Formula, Symmetry, Case, Theory, Remark, Result
ordered Hf0.5Zr0.5O2, Pc, "tantalum-vacancy pair (Ta_{Hf}–V_{O}), polar orthorhombic phase, Hf and Zr in alternate (001) planes, charge -2, spin 1/2, on the O site with 1 Hf and 2 Zr at a mean 2.11 Å, about C1 symmetry, nucleus: Hf with 7 O at 2.05 to 2.27 Å, 3.45 Å from the atom with the most spin", HSE06, hardly checked against measurements for such a metal; the isotropic part lacks core polarization, smallest-magnitude principal value of the ¹⁷⁷Hf hyperfine tensor 6.31 MHz; principal component of A(¹⁷⁷Hf) with the second-largest magnitude 6.59 MHz; ¹⁷⁷Hf principal hyperfine coupling constant (largest in magnitude) 7.00 MHz
wurtzite GaN, P63mc, "Li on Ga's site next to a vacancy of N, charge 0, spin 1/2, about Cs symmetry, nucleus: Ga with 3 N at 1.90 to 1.91 Å, with the most spin, mean of 2 alike", HSE06, this charge is never the stable one; the isotropic part lacks core polarization, principal value of A(⁶⁹Ga) closest to zero 160 MHz; intermediate-magnitude principal value of the ⁶⁹Ga hyperfine tensor 160 MHz; gallium-69 hyperfine parameter along the principal axis of strongest coupling 272 MHz
hydroxylated m-HfO2(-111) slab with 2.3 singly coordinated and 2.3 bridge-bonded OH groups per nm² of surface, -, "F atom (bonded to Ta, and to Hf of the surface; F-Ta 2.05 Å, F-surface Hf 2.13 Å) of intact adsorbed TaF5, coverage 0.76 per nm²", r2SCAN ΔSCF on r2SCAN+rVV10 geometries, "its lab check passed, but had no case like this; partly dissociated, with a bond stretched by over 18%; a bond of the surface opens", "F 1s core ionization energy (relative to the vacuum level of the surface with no adsorbate, calibrated using one experimental peak) 690.80 eV"
cubic yttrium oxide, Ia-3, "calcium-fluorine pair (Ca_{Y}–F_{O}), charge -1, spin 1/2, on the Y site with 6 O at a mean 2.28 Å, about C1 symmetry, nucleus: Y with 6 O at 2.24 to 2.38 Å, 3.82 Å from the atom with the most spin", DD-PBE0 on HSE06 geometries, -, Voronoi atomic spin population ρ 0.137 electrons
trinickel silicide, Pm-3m, "vacancy-mediated indium diffusion, starting from In on Ni's site and a vacancy of Ni, whose lowest pair has In moved to Si's site", RPBE on r2SCAN geometries, the same calculation in r2SCAN missed its lab check; an upper bound, activation energy of diffusion at a fixed vacancy concentration 0.60 eV
diamond cubic silicon, Fd-3m, "zinc-zinc pair (Zn_{Si}–Zn_{Si}), net spin 1 μB at charge -1 and 0 μB at charge -2", DD-r2SCAN, -, charge-state transition level (-/2-) referenced to the VBM 0.58 eV; charge-state transition level (-/2-) under the CBM 0.57 eV
Zr2Si, I4/mcm, Zr-Si divacancy, PBEsol, not checked against measurements; its lowest form is 2 × Si vacancy plus Si on Zr's site, binding energy Eb for 2 × Si vacancy and Si on Zr's site (> 0 is attractive) 1.76 eV
a-InGaZnO4 (cooling rate 3 K/ps), -, "H atom (neighbours Ga at 1.56 Å (which has 3 O); nearest O at 2.66 and 2.68 Å) at an O vacancy holding one H (charge -1; as H on metal; the missing O was bonded to 3 Ga; nearest metals Ga at 1.7 Å, Ga at 2.0 Å, Ga at 2.2 Å, Ga at 3.0 Å and Zn at 3.3 Å)", LAK on r2SCAN geometries, "such values missed their lab check, which had only other elements; a learned potential made the glass; metals trap two of the electrons, and in HSE06 such forms are almost never as stable as charge +1", ²H C_Q 0.087 MHz; EFG asymmetry parameter η 0.05
interstitial H in amorphous In-Hf-Zn-O with an In:Hf:Zn atomic ratio of 3:1:2, -, 145-atom sample no. 6, HISS + transition-state theory with r2SCAN prefactors, "a learned potential made the glass; the activation energy is too high, to judge by measurements on In-Ga-Zn oxides; corrected for the glass's own relaxation", "Ea(D) of the defect (q = +1, 100–400 °C) 1.72 eV; log₁₀(D₀ / cm² s⁻¹) for charge state +1, 100–400 °C -1.0"
"diamond (111) capped by a monolayer of H, one on each top C", -, "C atom (in C6H18HfN3; bonded to 3 H and N; one of 6 alike) of the adsorbed product of the step C-H* + Hf(NMe2)4 → C-Hf(NMe2)3* + HNMe2, coverage 1.14 per nm²", HSE06 ΔSCF on r2SCAN+rVV10 geometries, "its lab check passed, but had no case like this; the product may have lower forms", "C 1s core ionization energy (relative to the vacuum level of the surface with no adsorbate, calibrated using one experimental peak) 290.33 eV; C 1s chemical shift referenced to the substrate's own C 1s line 2.10 eV"
5L MoS2 (AbA/CaC/AbA/CaC/AbA stacking), -, "sites lettered from the bottom, anions in capitals", optB86b-vdW, not checked against measurements; this method probably binds layers somewhat too strongly, interlayer adhesion energy per interface 25.22 meV Å⁻²
zircon (ZrSiO4), -, "fluorine-vacancy pair (F_{O}–V_{Si}), charge 0, spin 1/2, about Cs symmetry, nucleus: F with 2 Zr at 2.04 to 2.24 Å, part of the defect, 2.65 Å from the atom with the most spin", HSE06, in a test radical the isotropic part was over 25% off the all-electron value, Fermi contact hyperfine constant for ¹⁹F -7.36 MHz; anisotropic ¹⁹F hyperfine constant b (A∥ = a + 2b) 2.16 MHz
"Pca2₁ Hf0.25Zr0.75O2 with 6.25% Ca on cation sites, compensated by vacancies on 3.12% of O sites", -, "stress-free, one quasi-random Zr23Hf7Ca2O62 cell, uniform polarization reversal with oxygen crossing the cation planes, through Pbcm", r2SCAN+rVV10, this method missed its lab check; real films switch at far lower fields, "intrinsic switching field from the maximum slope of the energy path, forward 16.8 MV/cm; intrinsic coercive field from the maximum slope of the switching path, backward 16.8 MV/cm"
lone Pt adatom on stepped Rh(111) at the B step (triangular microfacet), -, -, PBEsol, the same calculation in r2SCAN+rVV10 missed its lab check on metal adatoms, E_ads(step foot) relative to the gas-phase atom (negative = exothermic) -6.234 eV
initially bare SrO-terminated tetragonal SrTiO3(001) surface with 2 Br in place of each of 5.0 O per nm², -, 1.21 nm² cell, r2SCAN+rVV10, "a rebuilt layer, which a real surface needn't reach", broken backbonds per supercell 16
the aqueous equilibrium [Hf(OH)2(H2O)6]²⁺ + C6H6O2 ⇌ [Hf(C6H4O2)(H2O)6]²⁺ + 2 H2O, -, "ligand, in any protonation state: catecholate", PBE0-D3(BJ)/SMD//B3LYP-D4 with no outer waters, "not checked against measurements, and ωB97M-V/SMD's mean absolute error on binding constants is 9.3 log units", base-10 logarithm of the equilibrium constant at 25 °C 5.4